non-crystalline SiO2 carrying 4.1 OH per nm² of surface, N atom (bonded to 2 C and Al) of intact adsorbed Al(NMe2)3, surface concentration Γ = 0.69 nm⁻²
functional: HSE06 ΔSCF on r²SCAN+rVV10 geometries
remark: its lab check passed, but had no case like this; one small patch, and a learned potential made the glass; the surface is metastable, as it has a lower form; at best metastable, as a reacted form is lower
nitrogen 1s ionisation energy referred to the adsorbate-free surface's vacuum level after calibration against a single measured line: 403.35 eV